Simulation summary

* In4Se3S [Pm]: PBE+D3(BJ) directionally averaged hole effective mass (harmonic mean) 0.153 m0, VRH shear modulus G 15.28 GPa, Young's modulus (Voigt–Reuss–Hill average) 38.68 GPa, isotropic Poisson ratio (VRH) 0.266
* boron nitride (BN) [P-6m2], nanosheet, 2L: GLLB-SC directionally averaged hole effective mass (harmonic mean) 3.216 m0